Computed values

DFT (r2SCAN) run on LaAu₂ZnGe (P4/nmm, tetragonal) (remark: doubtful) finished: density of states within about 0.2 eV of the Fermi level = 0.507 states/eV per atom
hybrid DFT (HSE06) run on Ba₂Au₄InSi₃ (P-4m2, tetragonal) finished: density of states within about 0.2 eV of the Fermi level = 0.381 states/eV per atom, shear modulus (Hill average) = 33.63 GPa, Young's modulus (Hill average) = 88.24 GPa, elastic constant C11 = 121.3 GPa, elastic constant C12 = 50.19 GPa, elastic constant C13 = 62.94 GPa
optB88-vdW run on HfTi4C5 (R-3m) finished: density of states within about 0.2 eV of the Fermi level = 0.148 states/eV per atom
DFT (r2SCAN) run on NbRu₄Al₃ (P4/mmm, tetragonal) finished: density of states within about 0.2 eV of the Fermi level = 0.506 states/eV per atom, shear modulus (Hill average) = 118.8 GPa, Young's modulus (Hill average) = 304.6 GPa, elastic constant C11 = 398.3 GPa, elastic constant C12 = 146.2 GPa, elastic constant C13 = 151.0 GPa